[mBJ] B2AsP in P-4m2, #115, superlattice period 1 + 1: onset of strong absorption (10 per μm) = 4.087 eV, reflectance at 589 nm = 25.27 %, refractive index at 589 nm = 3.021, extinction coefficient at 589 nm = 0.004, refractive index at 193 nm = 3.919, extinction coefficient at 193 nm = 3.697
[AM05] NaLaNiCuAs2 in P3m1, #156, superlattice period 1 + 1: density of states within about 0.4 eV of the Fermi level = 0.549 states/eV per atom